Within r2SCAN+D3(BJ)-ATM, Au2CuAg3In8 in P1 (remark: doubtful: it includes the strain energy of another functional's geometry) is found to have a mixing enthalpy with respect to C2/m AuAg<sub>2</sub>In<sub>4</sub> and C2/m AuCu<sub>2</sub>In<sub>4</sub> of 7.912 meV per atom.